Calculated properties

Formula, Symmetry, Case, Theory, Remark, Result
amorphous gallium zinc oxide with an atomic Ga:Zn ratio of 5:1, -, "Ga atom (bonded to 4 O; 3.90 Å from the defect) at an O vacancy (charge 0; the missing O was bonded to 2 Ga and 1 Zn; nearest metals Ga at 1.6 Å, Ga at 1.6 Å, Zn at 2.3 Å, Ga at 2.9 Å and Ga at 3.2 Å)", DFT (r2SCAN), not checked against measurements; a learned potential made the glass; with the core hole its sign may differ, initial-state Ga 1s binding-energy shift (relative to its element's mean in the defect-free film) 0.08 eV; initial-state Ga 1s binding-energy shift (relative to the same atom without the defect) -0.02 eV
"freestanding (001)-oriented Hf0.5Zr0.5O2 thin film 6 cation layers thick, cut from the ferroelectric orthorhombic Pca2_1 phase", -, "polar axis ∥ c, Hf–Zr alternating planes, 1×2 cell, 2(OH⁻ on +P face + H⁺ on −P face), 1 Ca on Hf and 1 V_O per 53 Å² cell, dopants at the +P surface, in its outermost cation layer", r2SCAN+rVV10, not checked against measurements; includes a lasting rearrangement of the host, solution energy (taking up rock-salt CaO and giving off monoclinic HfO2) -0.536 eV per Ca
Al(N(CH3)2)Cl2 on the Al-terminated NiAl(100) surface, -, -, detailed balance with unit sticking on optB88-vdW//rev-vdW-DF2, the same calculation in rev-vdW-DF2 missed its lab check on binding energies, log10 of the desorption rate constant in s⁻¹ (200 °C) -14.7; log10 of the desorption rate constant in s⁻¹ (300 °C) -9.0; log10 of the desorption rate constant in s⁻¹ (400 °C) -5.0
gas-phase dissociative electron attachment e⁻ + NbHEt4 → NbEt4⁻ (rearranged) + H, -, -, PBE0-D3(BJ)//ωB97X-D3(BJ), not checked against measurements, thermochemical threshold energy at 0 K 1.53 eV
Au (gold), Fm-3m, "self-supporting film (orientation (111), thickness 1.19 nm), 5 atomic layers thick, top surface covered by an ordered oxygen overlayer at 6.8 atoms nm⁻²", PBEsol on rescaled r2SCAN geometries, not checked against measurements; partly reconstructed from the ideal cut, "adsorption energy per O atom (against ½ O2, negative if bound, without zero-point energy) 0.17 eV"
amorphous In2O3, -, "In atom (with a share of the trapped electrons; neighbours O at 2.11, 2.12, 2.15 and 2.35 Å; nearest metal In at 3.05 Å; 4.42 Å from the defect) at interstitial H (charge -1; as a hydroxyl; nearest metals In at 2.6 Å, In at 2.7 Å, In at 2.8 Å, In at 2.8 Å and In at 2.9 Å)", DFT (r2SCAN), "such values missed their lab check, which had only other elements; a learned potential made the glass; metals trap two of the electrons, and in HSE06 such forms are almost never as stable as charge +1; includes a lasting rearrangement of the glass", quadrupole coupling C_Q of ¹¹⁵In -231 MHz; field-gradient asymmetry η 0.48
rs-GaN with 8.33 cation% Be and 8.33 cation% Ti, -, "cell and ions relaxed to zero stress, single Ga40Be4Ti4N48 SQS cell", DFT (r2SCAN), the same calculation in r2SCAN+rVV10 missed its lab check, energy relative to the wurtzite phase 790.3 meV per formula unit
amorphous indium gallium oxide with an atomic In:Ga ratio of 1:2, -, "Ga atom (bonded to 5 O; 3.64 Å from the defect) at interstitial H (charge -1; as H on metal; nearest metals Ga at 1.6 Å, In at 2.5 Å, Ga at 2.7 Å, Ga at 2.8 Å and In at 3.5 Å)", DFT (r2SCAN), "not checked against measurements; a learned potential made the glass; usually not the lowest form at this charge; includes a lasting rearrangement of the glass; without the cell's charged background, about 0.2 eV higher per unit of positive charge; with the core hole its sign may differ", initial-state Ga 1s binding-energy shift (relative to its element's mean in the defect-free film) -0.13 eV; initial-state Ga 1s binding-energy shift (relative to the same atom without the defect) 0.03 eV